Crystal	Space group	Case	Method	Remark	Result
ZrTi3S8	Cmmm	-	GFN1-xTB (tight binding)	doubtful: it relaxed to a cell whose proportions differ from the given one's by over 8%	hole eff. mass (directional harmonic avg.) 0.257 m_e
Zn2SO	Cm	+4.5% shear strain between [001] and [100]	WC	-	hole eff. mass (directional harmonic avg.) 0.452 m_e
MgZn5O6	R3	-	PBEsol	-	hole eff. mass (directional harmonic avg.) 0.569 m_e
Cs2Ge2Cl3Br3	Cm	-	PBE	-	hole eff. mass (directional harmonic avg.) 0.188 m_e; GH 5.62 GPa; Young's modulus (Voigt–Reuss–Hill average) 13.83 GPa; Voigt-Reuss-Hill Poisson ratio ν_VRH 0.231; vL (polycrystal) 2.159 km/s
SnGeN2	Ima2	-	PBEsol	-	hole eff. mass (directional harmonic avg.) 0.573 m_e
Cs4P3Cl3	Cm	-	LAK	doubtful	hole eff. mass (directional harmonic avg.) 7.443 m_e
Mg4SSe2Te	Amm2	-	LDA	-	hole eff. mass (directional harmonic avg.) 0.449 m_e; GH 15.20 GPa; Young's modulus (Voigt–Reuss–Hill average) 41.31 GPa; Voigt-Reuss-Hill Poisson ratio ν_VRH 0.359; vL (polycrystal) 4.580 km/s
BiSbSe3	C2	-	LDA	doubtful	hole eff. mass (directional harmonic avg.) 0.503 m_e
NaLiS2	P6_3/mmc	-	r2SCAN	-	hole eff. mass (directional harmonic avg.) 0.822 m_e
Mo2S3Se	-	two-dimensional crystal, in-plane εxx = εyy = +0.5%	GFN1-xTB (tight binding)	-	hole eff. mass (directional harmonic avg.) 1.259 m_e; strain-induced change in total energy 0.516 meV atom⁻¹; avg. in-plane σ2D (tension > 0) 0.516 N/m
In2Ga3Al3N8	Pm	biaxial ε∥ = -1%, (100) plane	LDA	-	hole eff. mass (directional harmonic avg.) 0.554 m_e
Sn3SiO8	Cmmm	+3% uniaxial strain along [001], other dimensions held	GLLB-SC	-	hole eff. mass (directional harmonic avg.) 2.409 m_e
CsNaClI	R3m	-	PBE	doubtful	hole eff. mass (directional harmonic avg.) 1.305 m_e
forsterite (Mg2SiO4)	-	uniaxial strain ε = +0.75% along [100]	PBE	-	hole eff. mass (directional harmonic avg.) 2.243 m_e; strain-induced change in total energy 0.234 meV atom⁻¹; σ_uniaxial (tensile > 0) 1.173 GPa
Ge2Bi2Se2Te3	Cm	-	PBE	doubtful: the gap is so narrow that the bands may be inverted	hole eff. mass (directional harmonic avg.) 0.147 m_e
SrSc2TiO6	R32	-	r2SCAN	doubtful	hole eff. mass (directional harmonic avg.) 1.649 m_e
SnPbGeSi3N8	Pm	biaxial ε∥ = -2%, (001) plane	PBE	doubtful	hole eff. mass (directional harmonic avg.) 1.563 m_e
LiLaW2O8	I-4	-	mBJ	doubtful	hole eff. mass (directional harmonic avg.) 4.088 m_e
InAlPAs	R3m	-	r2SCAN	-	hole eff. mass (directional harmonic avg.) 0.209 m_e
Pb2InNbO6	Amm2	-	AM05	-	hole eff. mass (directional harmonic avg.) 0.714 m_e
SrBaHf2O6	Fm-3m	-	SCAN	doubtful	hole eff. mass (directional harmonic avg.) 1.248 m_e
ZnSiO3	C2/m	-	PW91	doubtful	hole eff. mass (directional harmonic avg.) 2.063 m_e
Sc5InN6	Cmmm	+2% biaxial strain in the (100) plane, other dimensions held	AM05	-	hole eff. mass (directional harmonic avg.) 0.336 m_e
SnCdO2	P4mm	at the lattice parameters of SnZnO2	vdW-DF	-	hole eff. mass (directional harmonic avg.) 0.712 m_e